Simulation summary

GGA-PBEsol gives MoReTe4 in C2/m a DOS near EF (about ±0.4 eV) of 0.392 states/eV per atom.
GGA-PBEsol predicts that C14 Cr2Zr has a DOS near EF (about ±0.4 eV) of 0.924 states/eV per atom.